Calculated properties

formula	space group	functional	volume [Å³/atom]
K$_{2}$I$_{3}$BrF$_{2}$	I4mm, No. 107	PET-MAD-S 1.6 (machine-learned potential)	31.9